Computed values

r2SCAN+rVV10 predicts that an initially clean TiO₂-ended tetragonal SrTiO₃(001) slab in which 0.8 O nm⁻² have each been replaced by 2 F (1.21 nm² cell) (remark: from a provisional projection) has a baseline mean ICOHP per surviving Sr–O back bond, prior to modification, surface Sr that goes on to bond 1 added F of -0.57 eV and a back-bond strength as mean ICOHP after modification, intact Sr–O bonds of surface Sr bonded to 1 added F of -0.58 eV.